First-principles data

| formula | space group | system | method | remark | result |
|---|---|---|---|---|---|
| clean (110) surface of NiAl | - | surface Al atom (bonded to 6 Ni and 2 Al, and to Cl of the adsorbate; 0.2 Å above the adsorbate-free surface's top heavy atom; one of 2 alike) beside intact adsorbed AlMeCl2, surface coverage 1.08 nm⁻² | r²SCAN ΔSCF on r²SCAN+rVV10 geometries | its lab check passed, but had no case like this; its calibration, in a metal, may not carry over | binding energy E_b of the aluminum 2p3/2 level with respect to the Fermi energy after calibration to one experimental line 72.89 eV |
| homogeneous gas reaction in which Co(CO)3 oxidatively adds HI to afford CoHI(CO)3 | - | - | ωB97X-D3(BJ) | the path may end in a higher isomer of the product | separation in the product of the iodine and hydrogen atoms whose bond was cleaved 3.95 Å; Mayer's bond order for the ruptured iodine-hydrogen bond in the reaction product 0.04; r_Co–I (new bond, product geometry) 2.51 Å; MBO of the newly formed Co–I bond in the product 0.88; r_Co–H (new bond, product geometry) 1.48 Å; MBO of the newly formed Co–H bond in the product 0.78 |
| Zr5CdPb3 | P63/mcm | r2SCAN structure | r²SCAN + Boltzmann transport with a constant mean free path | this method missed its lab check; so anisotropic that a polycrystal's value can lie far from the mean | effective carrier density derived from the magnitude of the averaged Hall coefficient at 295 K 3.15 ×10²² cm⁻³; μ_H(295 K) per nm of mean free path 0.855 cm²/Vs |
| substitutional Hf at the Si site 0.3 Å below the Ni/Si-terminated NiSi(111) surface | - | indices refer to a cell with b < a < c | BEEF-vdW on rescaled rev-vdW-DF2 geometries | the same calculation in rev-vdW-DF2 missed its lab check on pure metals | E_sub (Hf replacing Si, solid Hf and Si as references) -0.27 eV; segregation energy E_seg with respect to the same type of site at a depth of 4.9 Å (negative if this site is favoured) -0.71 eV |
| the gas-phase dissociative electron attachment e⁻ + Nb(NtBu)Cl → Nb(NtBu)⁻ + Cl | - | - | ωB97M-V//ωB97X-D3(BJ) | not checked against measurements | thermodynamic energy threshold E_thr at 0 K 3.87 eV |
| aqueous conversion of [VOCl2(OH)(H2O)]⁻ (distorted trigonal bipyramidal, doublet) to [VOCl2(OH)(H2O)2]⁻ (octahedral, doublet) | - | equation balanced using liquid H2O | PBE0-D3(BJ)/SMD//B3LYP-D4 with no outer waters | not checked against measurements | ΔG° at 25 °C 18.3 kJ mol⁻¹ |
| S segregated to the coincidence interface between Rh(111) and Ti(0001) | - | substituting on the most open Rh site, one solute atom per 1.00 nm², matched at 16:13 surface cells, rotated by 13.9°, Ti strained by 1.6% and 1.6% | r2SCAN meta-GGA | not checked against measurements; an idealized interface, with no sites tried inside the Ti; a lower, rearranged form isn't counted | dopant or impurity segregation energy, bulk Rh substitutional site as zero (negative if trapped) -0.35 eV |
| the gas-phase dissociation GaCl(OH)2⁺ → Ga(OH)2⁺ + Cl | - | - | ωB97M-V//ωB97X-D3(BJ) | not checked against measurements | 0 K dissociation energy 1.01 eV |
| the reaction SiHOCH(CH3)2* → CH3CH(CH3)O* + SiH* on Si-terminated C49-TiSi2(021) (axes a < c < b) | - | - | harmonic transition-state theory on rev-vdW-DF2 | this method missed its lab check on barriers | log10 of the reverse rate constant in s⁻¹ at 300 °C, per site at unit coverages 4.0 |
| amorphous Si3N4 with surface densities of 4.3 NH2 and 4.3 NH per nm² | - | reaction [C2H3O2]* + Mo(PhEt)2 → [C2H3O2]Mo(PhEt)* + PhEt (Mo(PhEt)2 = bis(ethylbenzene)molybdenum) at a full inhibitor layer of acetic acid (bound by AcOH + NH2* → C2H3O2* + NH3; 4.3 per nm²), less one molecule per cell,, surface cell area 1.16 nm² | ωB97M-V//r²SCAN+rVV10 | not checked against measurements; its edge-sharing tetrahedra may be unusually reactive; one patch of a glass that a learned potential made; the slab has a lower form | energy of the separated products relative to the separated reactants 0.56 eV |
| bare Ru(0001) surface | - | bis(cyclopentadienyl)ruthenium adsorbed on a full inhibitor layer of butanethiol (bound by BuSH → C4H9S* + ½ H2; 5.7 per nm²), surface cell area 1.57 nm² | r²SCAN+rVV10 | - | smallest separation between an Ru atom of the molecule and an H atom of an inhibitor 3.05 Å; vertical position of the precursor's Ru atom relative to the topmost non-hydrogen atom of the unperturbed layer, positive above 3.0 Å; Bader charge of the adsorbate 0.02 e |
| He/graphene (single atom, free-standing sheet, C₆-ring vacancy with its 6 edge atoms replaced by N) | - | - | HSE06-D3(BJ) on r²SCAN+rVV10 geometries | r2SCAN+rVV10 missed its lab check on the few such cases measured; partly strain, at r2SCAN+rVV10's lattice constant | permeation transition-state energy relative to the gas phase 0.051 eV; activation energy for permeation from the physisorbed state 0.081 eV |
| HfRhSn | #189 | r2SCAN-relaxed structure | HSE06 hybrid DFT | - | ρλ along the a axis at constant λ 481 ×10⁻¹⁶ Ω m²; c-axis ρ₀λ figure of merit in the constant-mean-free-path approximation 10.2 ×10⁻¹⁶ Ω m²; ρλ (constant λ, from direction-averaged σ) 29.5 ×10⁻¹⁶ Ω m² |
| pristine Ir(111) | - | surface Ir atom (bonded to 9 Ir, and to O of the adsorbate; 0.1 Å above the adsorbate-free surface's top heavy atom; one of 3 alike) beside adsorbed atomic O, surface coverage 0.98 nm⁻² | PBEsol ΔSCF on r²SCAN+rVV10 geometries | - | binding energy E_b of the iridium 4f7/2 level with respect to the Fermi energy after calibration to one experimental line 60.61 eV; ΔBE(Ir 4f7/2) vs. the substrate peak -0.20 eV |
| uncovered Cu(111) compared with a SiOCH surrogate, methylated amorphous SiO2 carrying 2.8 Si-bound CH3 and 1.4 OH per nm² | - | initial uptake of RuO4 after the inhibitor pyrrole (100 Pa; a layer with a one-molecule gap in each cell wherever it stays), gas-phase precursor at a pressure of 10 Pa | transition-state theory on rev-vdW-DF2//r²SCAN+rVV10 (no better than guessing on published processes) | this method missed its lab check on sticking probabilities; first steps on ideal surfaces, not a film's selectivity; one patch of a glass that a learned potential made; the slab may have a lower form; this approach missed its lab check on selectivity; uptake on Cu(111) is rough; uptake on SiOCH may be too low | log10 of the ratio of the uptake rate on Cu(111) to that on SiOCH at 150 °C 13.8; log10 of the ratio of the uptake rate on Cu(111) to that on SiOCH at 250 °C 11.9; log10 of the ratio of the uptake rate on Cu(111) to that on SiOCH at 350 °C 10.6 |
| WOCl4 | I4 | - | RPBE//rev-vdW-DF2 | not checked against measurements; has imaginary modes | harmonic ΔG_f(200 °C) with respect to W(s), O2(g, 1 bar) and Cl2(g, 1 bar) -0.788 eV/atom; harmonic ΔG_f(300 °C) with respect to W(s), O2(g, 1 bar) and Cl2(g, 1 bar) -0.723 eV/atom; harmonic ΔG_f(400 °C) with respect to W(s), O2(g, 1 bar) and Cl2(g, 1 bar) -0.659 eV/atom |
| AlB2 | P6/mmm | - | rev-vdW-DF2 | not checked against measurements | enthalpy of formation at 298 K (harmonic approximation) -0.055 eV/atom |
| the aqueous cleavage of the B-O bond of B(OH)2-OH by H2O2 (keeping its O-O bond) | - | 3 further explicit waters, etchant at 1 mol/L, associative path | ωB97M-V/C-PCM//B3LYP-D4 | this method missed its lab check | Gibbs free energy of the reactant complex relative to the separated reactants at 25 °C 22.2 kJ mol⁻¹; Gibbs free energy at 25 °C of adduct intermediate Int1 referenced to the infinitely separated reactants 65.0 kJ mol⁻¹; Gibbs free energy of the second intermediate (adduct) relative to the separated reactants at 25 °C 55.5 kJ mol⁻¹; ΔG(TS3, B–O cleavage) vs. separated reactants at 25 °C 53.1 kJ mol⁻¹; G_rel of the product complex (25 °C, reference: infinitely separated reactants) 23.2 kJ mol⁻¹ |
| alpha-Al2O3 | #167 | substitutional nitrogen on the oxygen site, charge +3, atom: N with 2 O at 1.49 to 1.51 Å and 3 Al at 2.09 to 2.27 Å, part of the defect | r²SCAN ΔSCF | such values missed their lab check | N 1s BE shift referenced to the nitrogen-on-oxygen defect with charge -1 8.89 eV; initial-state N 1s binding-energy shift with respect to the N_O defect with charge -1 9.15 eV; N 1s XPS shift due to final-state effects (referenced to nitrogen substituting for oxygen in the -1 charge state) -0.26 eV |
| Cl loss from adsorbed MoO(NH)Cl2 to give MoO(NH)Cl* and Cl* on β-Mo2N(001) with Mo/N termination | - | - | r²SCAN+rVV10//rev-vdW-DF2 | this method puts whole depositions too far uphill | reaction energy at infinite separation of the adsorbed species 0.37 eV |
| gaseous PtHMe3 | - | name: hydridotrimethylplatinum | binary-encounter-Bethe (BEB) theory on Hartree-Fock orbitals with an ωB97M-V threshold | not checked against measurements; Hartree-Fock's electronic state may differ from DFT's | maximum total electron-impact ionization cross section 15.4 Å²; electron energy at the ionization cross section maximum 74 eV |
| gaseous Bi(NH2)3 | - | name: triamidobismuth | ωB97X-D3(BJ) | - | energy of zero-point vibrations 2.070 eV |
| rutile SnO2 | P42/mnm | Ga on Sn's site, charge +1, spin 1, about C2v symmetry, nucleus: Sn with 6 O at 2.02 to 2.19 Å, 2.19 Å from the atom with the most spin, mean of 2 alike | DD-PBE0 on HSE06 geometries | the isotropic part lacks core polarization | isotropic ¹¹⁹Sn hyperfine coupling constant A_iso 55.9 MHz; anisotropic ¹¹⁹Sn hyperfine coupling constant b (A∥ = a + 2b) 3.00 MHz |
| 2×1-reconstructed Si0.5Ge0.5(100) surface, one H per dimer atom, after 6.5 H per square nanometre are replaced by I | - | 1.23 nm² supercell | HSE06//r²SCAN+rVV10 | one random arrangement of the alloy; r2SCAN+rVV10 missed its lab check on level shifts | vacuum level offset between the modified and unmodified surfaces (modified minus unmodified), referenced to the bulk-like region of the slab 0.77 eV |
| the gas-phase reaction SiCl(CH3)3 + SiF(OSiH3)3 → SiF(CH3)3 + SiCl(OSiH3)3 | - | second reactant: a molecular model of a fluoride; surface modeled: silica | ωB97X-D3(BJ) | - | R_Si–Cl (reacting bond in reactant 1) 2.08 Å; Mayer bond order of the reacting Si-Cl bond in the first reactant 1.09; Hirshfeld charge of Si in the first reactant 0.39 e; length of the silicon–fluorine bond that reacts in the second reactant 1.58 Å; Si-F Mayer BO (reacting bond, reactant 2) 1.22; Hirshfeld partial charge on Si at the reaction site of the second reactant 0.63 e |
| monolayer MoS2, after replacing 11.5 S per nm² by O | - | reaction S(surface) + H2O(g) → O(surface) + H2S(g), 1.40 nm² cell | HSE06//r²SCAN+rVV10 | not checked against measurements | mean ΔE_rxn from zero up to this coverage 1.68 eV; incremental reaction energy, averaged from 8.6 per nm² up to this coverage 1.91 eV |
| O vacancy with 2 of its neighboring O swapped for 2 N, near the a-Al2O3/a-In3GaZn2O8 interface | - | 0.4 Å into the a-Al2O3 from interface 1 | r2SCAN meta-GGA | one site in one model; shallow levels aren't counted; a broken-symmetry spin state | lowest-formation-energy charge state with the Fermi level at the valence band edge of amorphous In3GaZn2O8 2 e; thermodynamically stable charge state for E_F at the a-In3GaZn2O8 CBM 0.00 e |
| the Σ99 (771)[1-10] symmetric tilt grain boundary in fcc Au | - | - | DFT (PBEsol) | the same calculation in r2SCAN missed its lab check; a lower structure may exist; may depend on the cell's size | grain-boundary energy, γ_GB 0.359 J m-2 |
| rutile TiO2 supercell (8 formula units) containing 1 oxygen vacancy and 2 La substituting for Ti | - | minimum-energy configuration among those examined, no residual stress, sp. gr. P1, rutile parent-cell axes (a ≤ b) | DFT-LDA | the same calculation in PBEsol on the r2SCAN+rVV10 structure missed its lab check; the rutile cell is probably only metastable; the rutile cell is partly reconstructed | optical dielectric constant along the a axis 5.01; ε^∞_bb 5.13; high-frequency dielectric constant along c 5.51 |
| a free-standing (111) film of 8 cation layers cut from polar orthorhombic (Pca21) Hf0.5Zr0.5O2 | - | polar axis c, Hf and Zr in alternate planes, with 1 × (OH⁻ added on the positive face and H⁺ added on the negative face) per 45 Å² cell | r²SCAN+rVV10 | not checked against measurements | Δd_7,8/d_bulk (cation layers counted from the positive-polarization face) -0.4 % |
| clean Si(100)-p(2×2) with buckled dimers | - | surface Si atom (bonded to 3 Si, and to Cl of the adsorbate; 0.3 Å below the adsorbate-free surface's top heavy atom) beside reacted SiMeCl3 (split into CH3Cl2Si (on Si) and Cl (on Si)), surface coverage 0.85 nm⁻² | r²SCAN ΔSCF on r²SCAN+rVV10 geometries | its lab check passed, but had no case like this; other products may be lower | Si 2p3/2 core-electron binding energy (CEBE) from the adsorbate-free substrate's vacuum level on a scale anchored to one measured line 105.11 eV; ΔBE(Si 2p3/2) vs. the substrate peak 0.87 eV; ΔBE_initial(Si 2p3/2) vs. substrate peak 0.66 eV; relaxation contribution to the Si 2p3/2 chemical shift with respect to the substrate peak 0.21 eV |
| dissociation of an isolated IrO2Cl2 molecule into IrOCl2 and O⁻ upon capture of a free electron | - | - | B2GP-PLYP-D3(BJ)//ωB97X-D3(BJ) | not checked against measurements; spin-contaminated | thermodynamic energy threshold E_thr at 0 K 1.69 eV |